According to r2SCAN meta-GGA, the hafnium titanium selenide HfTi<sub>2</sub>Se<sub>6</sub> [#12] (-1.6% biaxial strain in the (001) plane) has a density of states within about 0.2 eV of the Fermi energy of 0.071 states/eV per atom, a total energy per atom referenced to zero strain of 3.195 meV atom⁻¹ and an average in-plane normal stress (+ tensile, − compressive) of -1.255 GPa.